PET-OMAD-S (machine-learned potential) run on BaPdGaSi2 (space group I4mm) finished: lowest optical phonon at the zone centre (negative if imaginary) = 84.74 cm⁻¹
r2SCAN meta-GGA run on tetragonal As2 Cu1 Ga3 Te2 (space group P-4m2), +0.5% biaxial strain in the (110) plane (remark: without LO-TO splitting) finished: highest zone-center phonon = 257 cm-1
vdW-DF run on Zr2N (space group Pnnm) finished: density of states within about 0.4 eV of the Fermi level = 0.548 states/eV per atom
DFT-LDA run on cubic Hf1 Zn3 (space group Pm-3m), on the lattice of NbZn3 finished: bulk modulus = 170 GPa
HSE12 run on Sc6Sn2N (space group Fm-3m) finished: lowest optical phonon at the zone centre (negative if imaginary) = 106.5 cm⁻¹
HSE06 hybrid DFT run on tetragonal Bi1 Cd1 F1 Sr1 (space group P4/nmm), +2% uniaxial strain along [110] (remark: without LO-TO splitting) finished: highest zone-center phonon = 218 cm-1
HSE06 hybrid DFT run on trigonal Cd3 S2 Te4 Zn3 (space group P3m1), +3.38% shear strain between [1-100] and [0001] finished: mean distance to the nearest neighbour = 2.588 Å, shortest distance from Cd to its first shell of neighbours = 2.533 Å, longest distance from Cd to its first shell of neighbours = 2.840 Å
DFT (PBEsol) run on tetragonal Ge2 Ta1 (space group P4/nmm) finished: density of states within about 0.2 eV of the Fermi level = 0.367 states/eV per atom, Drude plasma energy (mean over directions) = 4.257 eV, Drude plasma energy (in the basal plane) = 4.894 eV, Drude plasma energy (along c) = 2.545 eV, resistivity times mean free path, ρλ (mean over directions) = 15.86 10⁻¹⁶ Ω m², resistivity times mean free path, ρλ (in the basal plane) = 11.91 10⁻¹⁶ Ω m²
ωB97X run on monoclinic As1 Cs1 Zn1 (space group C2/m) finished: computed band gap = 5.6 eV
AM05 run on orthorhombic Cd3 S1 Te2 (space group Imm2), -3% biaxial strain in the (001) plane, other dimensions held finished: energy relative to the unstrained cell = 18.91 meV/atom, mean in-plane stress, positive in tension = -3.517 GPa
DFT (PBEsol) run on rhombohedral As4 Ga5 In2 P3 (space group R3m) finished: density = 4.995 g/cm³, mean distance to the nearest neighbour = 2.437 Å, lattice constant a = 4.020 Å, lattice constant c = 69.20 Å, mean distance from the Ga site to its 4 nearest neighbours = 2.438 Å
r2SCAN+rVV10 run on VPd2Ni (space group P4/mmm) finished: density of states within about 0.2 eV of the Fermi level = 1.216 states/eV per atom, mean Fermi velocity = 3.198 10⁵ m/s
optB88-vdW run on HfSn2S6 (space group R-3), at 1.5 GPa (remark: without LO-TO splitting) finished: highest zone-center phonon = 325 cm-1
r2SCAN meta-GGA run on Rb2NaP (space group P63/mmc), +1.5% biaxial strain in the (0001) plane finished: lowest optical phonon at the zone centre (negative if imaginary) = 52.15 cm⁻¹
TM run on VFeRhPt (space group Pmmm), +1% uniaxial strain along [001] (remark: doubtful) finished: density of states within about 0.2 eV of the Fermi level = 0.514 states/eV per atom, mean Fermi velocity = 3.700 10⁵ m/s, spin polarisation near the Fermi level = -73.39 %, largest spin moment on one atom = 2.763 μB
HSE06 hybrid DFT run on hexagonal Ag2 Rb2 Se1 Te1 (space group P-6m2), -3% biaxial strain in the (10-10) plane finished: computed band gap = 0.6 eV